DFT results

Hg4Au (I4/mmm) by HSE12s → atomic volume 23 Å^3/atom